Simulation summary

## GdThTaO6 [Pc, no. 7]
the learned potential PET-OMATPES, at its own relaxed structure and not DFT's results
V0 (MLIP-relaxed structure): 13.50 Å³/atom
ML-potential energy of formation for structures optimised with the same potential: -3.700 eV per atom
ML-potential decomposition energy (negative if stable, all structures relaxed with the same potential): 34 meV/atom

## TiFeAs [P-62m, no. 189]
the learned potential PET-OMATPES, at its own relaxed structure and not DFT's results
V0 (MLIP-relaxed structure): 13.79 Å³/atom
ML-potential energy of formation for structures optimised with the same potential: -0.641 eV per atom
ML-potential decomposition energy (negative if stable, all structures relaxed with the same potential): 63 meV/atom

## K3ErO3 [P63cm]
the learned potential PET-OMat, at its own relaxed structure and not DFT's results
V0 (MLIP-relaxed structure): 20.86 Å³/atom
ML-potential energy of formation for structures optimised with the same potential: -1.964 eV per atom
ML-potential decomposition energy (negative if stable, all structures relaxed with the same potential): 74 meV/atom

## CeMnOs2Si2 [Cmmm, no. 65]
the learned potential PET-OMATPES, at its own relaxed structure and not DFT's results
V0 (MLIP-relaxed structure): 16.25 Å³/atom
ML-potential energy of formation for structures optimised with the same potential: -0.566 eV per atom
ML-potential decomposition energy (negative if stable, all structures relaxed with the same potential): 105 meV/atom

## CsTlZrSe3 [Cmcm, no. 63]
the learned potential PET-MAD, at its own relaxed structure and not DFT's results
V0 (MLIP-relaxed structure): 35.52 Å³/atom
ML-potential energy of formation for structures optimised with the same potential: -1.286 eV per atom
ML-potential decomposition energy (negative if stable, all structures relaxed with the same potential): 83 meV/atom

## Cs3CuCoO5 [P21]
the learned potential PET-OMATPES, at its own relaxed structure and not DFT's results
V0 (MLIP-relaxed structure): 21.49 Å³/atom
ML-potential energy of formation for structures optimised with the same potential: -1.253 eV per atom
ML-potential decomposition energy (negative if stable, all structures relaxed with the same potential): 45 meV/atom

## Tm5CuSn2 [I4/mcm, no. 140]
the learned potential PET-OMat, at its own relaxed structure and not DFT's results
V0 (MLIP-relaxed structure): 25.83 Å³/atom
ML-potential energy of formation for structures optimised with the same potential: -0.490 eV per atom
ML-potential decomposition energy (negative if stable, all structures relaxed with the same potential): 55 meV/atom

## UFeGe [Pnma, no. 62]
the learned potential PET-OMATPES, at its own relaxed structure and not DFT's results
V0 (MLIP-relaxed structure): 17.52 Å³/atom
ML-potential energy of formation for structures optimised with the same potential: -0.240 eV per atom
ML-potential decomposition energy (negative if stable, all structures relaxed with the same potential): 59 meV/atom

## MgNiH4 [Cmcm, no. 63]
the learned potential PET-OMATPES, at its own relaxed structure and not DFT's results
V0 (MLIP-relaxed structure): 7.26 Å³/atom
ML-potential energy of formation for structures optimised with the same potential: -0.149 eV per atom
ML-potential decomposition energy (negative if stable, all structures relaxed with the same potential): 27 meV/atom

## ZrTi2Ru [P4/nmm, no. 129]
the learned potential PET-MAD, at its own relaxed structure and not DFT's results
V0 (MLIP-relaxed structure): 17.52 Å³/atom
ML-potential energy of formation for structures optimised with the same potential: -0.442 eV per atom
ML-potential decomposition energy (negative if stable, all structures relaxed with the same potential): 14 meV/atom

## Y2MnN [Cmcm]
the learned potential PET-OMATPES, at its own relaxed structure and not DFT's results
V0 (MLIP-relaxed structure): 19.69 Å³/atom
ML-potential energy of formation for structures optimised with the same potential: -0.915 eV per atom
ML-potential decomposition energy (negative if stable, all structures relaxed with the same potential): 108 meV/atom

## Li3NiSbO5 [C2/m, no. 12]
the learned potential PET-OMATPES, at its own relaxed structure and not DFT's results
V0 (MLIP-relaxed structure): 9.42 Å³/atom
ML-potential energy of formation for structures optimised with the same potential: -1.823 eV per atom
ML-potential decomposition energy (negative if stable, all structures relaxed with the same potential): 67 meV/atom

## Rb2Np3O9 [P4/mmm, no. 123]
the learned potential PET-OMATPES, at its own relaxed structure and not DFT's results
V0 (MLIP-relaxed structure): 16.54 Å³/atom
ML-potential energy of formation for structures optimised with the same potential: -3.001 eV per atom
ML-potential decomposition energy (negative if stable, all structures relaxed with the same potential): 82 meV/atom

## Ca5Ni2O8 [Immm]
the learned potential PET-OMATPES, at its own relaxed structure and not DFT's results
V0 (MLIP-relaxed structure): 12.94 Å³/atom
ML-potential energy of formation for structures optimised with the same potential: -2.414 eV per atom
ML-potential decomposition energy (negative if stable, all structures relaxed with the same potential): 103 meV/atom